| formula | space group | case | method | remark | result |
|---|---|---|---|---|---|
| anti-ThCr2Si2-type BiEr2O2 | - | - | HSE06 | - | net magnetic moment 1.19 μB/atom |
| Ga2Ag2SSe3 | No. 5 | (001) plane strained biaxially by +0.8% | SevenNet-0 (machine-learned potential) | - | energy relative to the unstrained cell 0.584 meV/atom; mean in-plane stress, positive in tension 0.478 GPa |
| Co2SbAsSe2 | P21 | on the lattice of Co2SbAsS2 | PBEsol | - | lowest optical phonon at the zone centre (negative if imaginary) 115.1 cm⁻¹ |
| ordered Ga0.625Al0.375Sb | No. 156 | - | LDA | - | volume 28.0 Å³/atom |
| Sc2Te | No. 139 | (001) plane strained biaxially by +1.5% | LDA | - | volume 21.6 Å³/atom |
| CoNi2Ru2 | No. 71 | - | PBEsol | - | longitudinal speed of sound in a polycrystal 6.490 km/s; transverse speed of sound in a polycrystal 3.527 km/s; elastic Debye temperature 518.0 K |
| Y2PdAg | P4/mmm | +2% biaxial strain in the (110) plane, other dimensions held | LDA | doubtful | mean Fermi velocity 4.593 10⁵ m/s; energy relative to the unstrained cell 10.14 meV/atom |
| PdSrF6 | No. 225 | (001) plane strained biaxially by +3% | r2SCAN+D3(BJ) | without LO-TO splitting | highest zone-center phonon frequency 609 cm-1 |
| TaSi5C6 | No. 156 | - | vdW-DF3-opt1 | - | volume 11.1 Å³/atom |
| Ga2Ag3Dy | No. 191 | - | LDA+U | doubtful: the cells may be in different spin or electronic states, so their differences needn't come from the stated change | net magnetic moment 0.70 μB/atom |
| SnPbMg2S4 | No. 10 | - | PBEsol | doubtful | mean electronic relative permittivity 9.668; long-wavelength refractive index (mean over directions) 3.109 |
| In4HfO8 | C2/m | - | r²SCAN | - | static dielectric constant 12.7 |
| Sr2YAuO6 | Fm-3m | - | HSE06 | doubtful | hole mass (harmonic mean over directions) 1.361 m_e |
| Sc2HfN | Immm | - | PBEsol | - | density of states within about 0.2 eV of the Fermi level 0.812 states/eV per atom; mean Fermi velocity 2.843 10⁵ m/s; shear modulus (Hill average) 37.94 GPa; Young's modulus (Hill average) 101.8 GPa; Poisson's ratio (Hill average) 0.341; longitudinal speed of sound in a polycrystal 4.848 km/s |
| Sn2Au2Sr | No. 139 | - | MACE-MPA-0 (machine-learned potential) | - | lowest optical phonon at the zone centre (negative if imaginary) 31.89 cm⁻¹ |
| InGaZnO4 | R3m | -3% biaxial strain in the (11-20) plane | MACE-MPA-0 (machine-learned potential) | - | volume 11.9 Å³/atom |